Simulation summary

| Compound | Functional | Remark | E_d for hopping along the lower side of the step edge [eV] | E_a for step descent by hopping (initial state at the upper step edge) [eV] | Step-descent barrier by exchange, from the upper step edge [eV] |
|---|---|---|---|---|---|
| isolated Ti adatom at the A-type step (square microfacet) of Zr(0001) | r²SCAN+rVV10 | this method missed its lab check on barriers; functionals disagree on its spin; the slab's magnetism may be an artefact | 0.452 | 0.778 | 0.466 |